Calculated properties

According to DD-PBE0 + transition-state theory with r2SCAN prefactors, interstitial H in amorphous In-Ga-O with an In/Ga atomic ratio of 1/2 (independent structural model 3 with 180 atoms) (remark: a learned potential made the glass; the activation energy is too high, to judge by measurements) has a log10 of the defect's diffusivity in cm²/s (charge +1, at 100 °C) of -17.0, a log10 of the defect's diffusivity in cm²/s (charge +1, at 200 °C) of -13.6, a log10 of the defect's diffusivity in cm²/s (charge +1, at 300 °C) of -11.4 and a log10 of the defect's diffusivity in cm²/s (charge +1, at 400 °C) of -9.9. At the HISS + transition-state theory with r2SCAN prefactors level, interstitial hydrogen in amorphous Ga<sub>2</sub>O<sub>3</sub> (independent structural model 6 with 180 atoms) (remark: a learned potential made the glass; the activation energy is too high, to judge by measurements; the highest saddle's energy is only estimated) shows a log10 of the defect's diffusivity in cm²/s (charge +1, at 100 °C) of -24.7, a log10 of the defect's diffusivity in cm²/s (charge +1, at 200 °C) of -19.9, a log10 of the defect's diffusivity in cm²/s (charge +1, at 300 °C) of -16.8 and a log10 of the defect's diffusivity in cm²/s (charge +1, at 400 °C) of -14.6. According to HISS + transition-state theory with r2SCAN prefactors, an O vacancy in amorphous In-Ga oxide (In:Ga = 3:1) (180-atom sample no. 2) (remark: a learned potential made the glass; not checked against measurements; the highest saddle's energy is only estimated) has a log10 of the defect's diffusivity in cm²/s (charge +2, at 100 °C) of -27.8, a log10 of the defect's diffusivity in cm²/s (charge +2, at 200 °C) of -21.9, a log10 of the defect's diffusivity in cm²/s (charge +2, at 300 °C) of -18.1 and a log10 of the defect's diffusivity in cm²/s (charge +2, at 400 °C) of -15.4. At the r2SCAN + transition-state theory level, hydrogen interstitial in low-density a-InGaZnO<sub>4</sub> with a density of 5.53 g cm⁻³ (independent structural model 5 with 168 atoms) (remark: a learned potential made the glass; the activation energy is too high, to judge by measurements) shows a log10 of the defect's diffusivity in cm²/s (at 100 °C, Fermi level at the conduction band minimum, with trapping at charge -1) of -20.8, a log10 of the defect's diffusivity in cm²/s (at 200 °C, Fermi level at the conduction band minimum, with trapping at charge -1) of -16.8, a log10 of the defect's diffusivity in cm²/s (at 300 °C, Fermi level at the conduction band minimum, with trapping at charge -1) of -14.2 and a log10 of the defect's diffusivity in cm²/s (at 400 °C, Fermi level at the conduction band minimum, with trapping at charge -1) of -12.3. According to HSE06 + transition-state theory with r2SCAN prefactors, an O vacancy in amorphous Ga-Zn oxide (Ga:Zn = 1:2) (mean over samples) (remark: a learned potential made the glass; not checked against measurements) has a log10 of the defect's diffusivity in cm²/s (at 100 °C, Fermi level at the conduction band minimum, with trapping at charge 0) of -25.5, a log10 of the defect's diffusivity in cm²/s (at 200 °C, Fermi level at the conduction band minimum, with trapping at charge 0) of -20.2, a log10 of the defect's diffusivity in cm²/s (at 300 °C, Fermi level at the conduction band minimum, with trapping at charge 0) of -16.7 and a log10 of the defect's diffusivity in cm²/s (at 400 °C, Fermi level at the conduction band minimum, with trapping at charge 0) of -14.3. According to HISS + transition-state theory with r2SCAN prefactors, oxygen vacancy (V_O) in amorphous indium gallium zinc oxide with In:Ga:Zn = 4:2:3 (mean across samples) (remark: a learned potential made the glass; not checked against measurements) has a log10 of the defect's diffusivity in cm²/s (at 100 °C, Fermi level at the conduction band minimum, with trapping at charge 0) of -23.2, a log10 of the defect's diffusivity in cm²/s (at 200 °C, Fermi level at the conduction band minimum, with trapping at charge 0) of -18.4, a log10 of the defect's diffusivity in cm²/s (at 300 °C, Fermi level at the conduction band minimum, with trapping at charge 0) of -15.3 and a log10 of the defect's diffusivity in cm²/s (at 400 °C, Fermi level at the conduction band minimum, with trapping at charge 0) of -13.2. According to r2SCAN + transition-state theory, H_i defect in amorphous In-Ga-Zn oxide, cation ratio In:Ga:Zn = 4:1:1 (mean across samples) (remark: a learned potential made the glass; the activation energy is too high, to judge by measurements) has a log10 of the defect's diffusivity in cm²/s (at 100 °C, Fermi level at the conduction band minimum, with trapping at charge -1) of -18.6, a log10 of the defect's diffusivity in cm²/s (at 200 °C, Fermi level at the conduction band minimum, with trapping at charge -1) of -15.0, a log10 of the defect's diffusivity in cm²/s (at 300 °C, Fermi level at the conduction band minimum, with trapping at charge -1) of -12.7 and a log10 of the defect's diffusivity in cm²/s (at 400 °C, Fermi level at the conduction band minimum, with trapping at charge -1) of -11.0. At the HSE06 (relaxed in HSE06) + transition-state theory with r2SCAN prefactors level, interstitial H in amorphous In-Ga oxide (In:Ga = 1:1) (180-atom sample no. 2) (remark: a learned potential made the glass; the activation energy is too high, to judge by measurements; the highest saddle's energy is only estimated) shows a log10 of the defect's diffusivity in cm²/s (charge +1, at 100 °C) of -18.7, a log10 of the defect's diffusivity in cm²/s (charge +1, at 200 °C) of -14.9, a log10 of the defect's diffusivity in cm²/s (charge +1, at 300 °C) of -12.5 and a log10 of the defect's diffusivity in cm²/s (charge +1, at 400 °C) of -10.9.